Calculated properties

When a Zn atom (bonded to 4 O at 1.94 to 2.01 Å) in amorphous 1:2:1 indium-gallium-zinc oxide (defect-free, quenched sample 5) is calculated with HSE06 on r2SCAN geometries (remark: such values missed their lab check; a learned potential made the glass; the sign means little, as η is near 1), the ⁶⁷Zn quadrupole coupling constant (C_Q) is -17.5 MHz. When the gas-phase dissociative ionization e⁻ + Co(vtms)(CO)2(NO) → Co(CO)2(NO) + SiMe3(vinyl)⁺ + 2 e⁻ (vtms: vinyltrimethylsilane) is calculated with B2GP-PLYP-D3(BJ)//ωB97X-D3(BJ) (remark: not checked against measurements), the thermochemical reaction threshold ΔE(0 K) is 10.52 eV. We ran r2SCAN on r2SCAN+rVV10 geometries on an Al atom (in AlCl2; bonded to 2 Cl, and to 3 O of the surface) of the adsorbed product of the step O-H* + AlCl3 → O-AlCl2* + HCl on hydroxylated monoclinic HfO₂ (001) facet with 7.6 μ-OH groups per nm² (coverage 0.95 per nm²) (remark: the product may have lower forms) and found that its ground-state QTAIM charge of Al is 2.46 e, its Bader charge on core-ionised Al, counting the hole's positive charge is 2.78 e and its gain in QTAIM electron population of the adsorbate due to the core hole (exaggerates the charge transfer) is 0.34. We ran RPBE at r2SCAN's lattice on the complex formed by an interstitial H atom and an As vacancy (Hᵢ–V_As) in GaAs (charge 0, Cs symmetry, local vibrational mode: the highest of 3, mainly a stretch of Ga-H) (remark: the cell may be too small) and found that its vibrational wavenumber in the harmonic approximation using a cell with 64 sites and a single k point is 1797 cm-1. When the complex formed by a C vacancy and a Si antisite on the C site (VC–SiC) in 4H-SiC (on the hexagonal site of C and the quasi-cubic site of C, net spin 1 μB at charge +1 and 0 μB at charge 0, in a metastable form at charge +1) is calculated with HSE06 (remark: such values missed their lab check), the emission FWHM at 0 K for electron capture in charge state +1 is 0.38 eV and the emission bandwidth at 0 K for hole capture by a center of charge 0 is 0.37 eV. When Hf₀.₅Zr₀.₅O₂:Ag (Pca2₁, 6.25% cation-site substitution, 4.69% of O sites vacant for charge balance) (stress-free, one quasi-random Hf15Zr15Ag2O61 cell, uniform polarization reversal through the tetragonal structure) is calculated with PBEsol (remark: not checked against measurements; the tetragonal structure is distorted), the switching barrier E_b is 18.3 meV per formula unit, the reaction energy of polarization switching, E_final − E_initial, without dopant rearrangement is 13.3 meV per formula unit and the ferroelectric polarization P_s along c, half of the total reversal 2P_s is 37.9 μC/cm². When HBr on β-Si₃N₄(0001) with 6.0 Cl and 6.0 NH per nm² (coverage 0.67 per nm², intact) is calculated with HSE06-D3//r2SCAN+rVV10 (remark: not checked against measurements), the E_slab+ads − E_slab − E_ads,free is -0.20 eV. We ran LAK on r2SCAN geometries on a Ga atom (bonded to 4 O; 3.68 Å from the defect) at interstitial H (charge -1; as H on metal; nearest metals Ga at 1.6 Å, Ga at 2.9 Å, In at 3.4 Å, In at 3.4 Å and Ga at 3.5 Å) in non-crystalline In-Ga oxide of metal composition In:Ga = 1:5 (remark: such values missed their lab check; a learned potential made the glass; usually not the lowest form at this charge) and found that its ⁷¹Ga quadrupolar coupling constant C_Q is 12.5 MHz.